- MnAuTe2 (R-3m): r2SCAN+rVV10 avg. Bader charge (Mn) 0.94 e, avg. Bader charge (Au) -0.16 e, avg. Bader charge (Te) -0.39 e
- AgSbTe (C2/m): r2SCAN+rVV10 shear modulus G 14.9 GPa, elastic modulus 40.8 GPa, ν 0.37, ρ_calc 7.43 g/cm³, bulk modulus (K) 51.5 GPa, universal elastic anisotropy (AU) 6.0